Computed values

1. IGZO (P2/m, no. 10), substitutional W impurity at the In site next to a vacancy on the In sublattice (WIn–VIn), Ga and Zn ordered in rows, charge -1, spin 1/2, on the In site with 6 O at a mean 2.19 Å and the In site with 6 O at a mean 2.19 Å, about C1 symmetry, nucleus: Ga with 5 O at 1.87 to 2.17 Å, 3.57 Å from the atom with the most spin: hybrid DFT (HSE06) (remark: sensitive to the k-mesh; the isotropic part lacks core polarization) isotropic ⁶⁹Ga hyperfine coupling a 60.2 MHz, axial ⁶⁹Ga hyperfine coupling b (A∥ = a + 2b) 2.60 MHz
2. 4H-SiC (P63mc), Ga on Si's site next to O on C's site, 4H polytype, charge 0, spin 1/2, on the hexagonal site of Si and the quasi-cubic site of C, about C1 symmetry, nucleus: Ga with 3 C at 1.96 Å and 1 O at 2.15 Å, part of the defect, 3.37 Å from the atom with the most spin: DD-PBE0 on HSE06 geometries (remark: the isotropic part lacks core polarization) isotropic ⁶⁹Ga hyperfine coupling a 28.8 MHz, axial ⁶⁹Ga hyperfine coupling b (A∥ = a + 2b) 10.1 MHz
3. gallium(III) nitride, substitutional In impurity at the Ga site next to a substitutional Li impurity at the Ga site (InGa–LiGa), charge -1, spin 1/2, about Cs symmetry, nucleus: Ga with 4 N at 1.93 to 1.96 Å, 1.94 Å from the atom with the most spin, mean of 2 alike: PBEsol on HSE06 geometries (remark: the isotropic part lacks core polarization) isotropic ⁶⁹Ga hyperfine coupling a -65.1 MHz, axial ⁶⁹Ga hyperfine coupling b (A∥ = a + 2b) -1.30 MHz
4. zinc-blende GaAs (F-43m), B on Ga's site next to Ga on As's site, charge -1, spin 1/2, about Cs symmetry, nucleus: Ga with 3 As at 2.46 to 2.52 Å and 1 Ga at 2.52 Å, 2.52 Å from the atom with the most spin, mean of 2 alike: DD-PBE0 on HSE06 geometries (remark: the isotropic part lacks core polarization) isotropic ⁶⁹Ga hyperfine coupling a 474 MHz, axial ⁶⁹Ga hyperfine coupling b (A∥ = a + 2b) 36.8 MHz
5. 3C-gallium phosphide, Tc at the Ga position, charge -1, spin 1/2, about C3v symmetry, nucleus: Ga with 4 P at 2.34 to 2.36 Å, 3.79 Å from the atom with the most spin, mean of 3 alike: PBEsol on HSE06 geometries (remark: rough, as it's sensitive to the k-mesh; the isotropic part lacks core polarization) isotropic ⁶⁹Ga hyperfine coupling a -12.3 MHz, axial ⁶⁹Ga hyperfine coupling b (A∥ = a + 2b) -0.89 MHz
6. β-Ga2O3 (C2/m), Tc at the Ga position, charge +2, spin 1, on the Ga site with 6 O at a mean 2.00 Å, about C1 symmetry, nucleus: Ga with 4 O at 1.81 to 1.93 Å, 3.4 Å from the atom with the most spin: DD-PBE0 on HSE06 geometries (remark: the isotropic part lacks core polarization) isotropic ⁶⁹Ga hyperfine coupling a 24.6 MHz, axial ⁶⁹Ga hyperfine coupling b (A∥ = a + 2b) 2.14 MHz
7. magnesia, substitutional Ga impurity at the Mg site next to a substitutional Li impurity at the Mg site (GaMg–LiMg), charge -1, spin 1/2, about C2v symmetry, nucleus: Ga with 4 O at 2.03 to 2.19 Å, part of the defect and with the most spin: DD-PBE0 on HSE06 geometries (remark: this charge is never the stable one; the isotropic part lacks core polarization) isotropic ⁶⁹Ga hyperfine coupling a 8155 MHz, axial ⁶⁹Ga hyperfine coupling b (A∥ = a + 2b) 15.2 MHz
8. alpha-Al2O3 (R-3c), C on Al's site next to Ga on Al's site, charge +2, spin 1/2, about C1 symmetry, nucleus: Ga with 5 O at 1.81 to 2.12 Å, part of the defect, 4.26 Å from the atom with the most spin: r²SCAN on HSE06 geometries (remark: the isotropic part lacks core polarization; in a test radical the isotropic part was over 25% off the all-electron value) isotropic ⁶⁹Ga hyperfine coupling a -4.98 MHz, axial ⁶⁹Ga hyperfine coupling b (A∥ = a + 2b) 0.63 MHz
9. ordered Hf₀.₅Zr₀.₅O₂ (Pc, no. 7), substitutional Ga impurity at the Hf site next to a substitutional Y impurity at the Zr site (GaHf–YZr), polar orthorhombic phase, Hf and Zr in alternate (001) planes, charge -1, spin 1/2, about C1 symmetry, nucleus: Ga with 6 O at 1.98 to 2.06 Å, part of the defect, 2.0 Å from the atom with the most spin: PBEsol on HSE06 geometries (remark: this charge is never the stable one; the isotropic part lacks core polarization) isotropic ⁶⁹Ga hyperfine coupling a -76.0 MHz, axial ⁶⁹Ga hyperfine coupling b (A∥ = a + 2b) 0.65 MHz
10. monoclinic zirconium dioxide, substitutional Ga impurity at the Zr site (GaZr), charge +2, spin 3/2, about C1 symmetry, nucleus: Ga with 5 O at 1.87 to 2.17 Å, part of the defect, 2.17 Å from the atom with the most spin: hybrid DFT (HSE06) (remark: a lower, rearranged state exists; the isotropic part lacks core polarization) isotropic ⁶⁹Ga hyperfine coupling a -36.1 MHz, axial ⁶⁹Ga hyperfine coupling b (A∥ = a + 2b) 0.41 MHz